According to LDA, Pt2Co2Y4BC (I4/mmm) (remark: doubtful: it includes the strain energy of another functional's geometry) has a mixing enthalpy with respect to P4/mmm Y2CoPtC and P4/mmm Y2CoPtB of 4.909 meV atom⁻¹.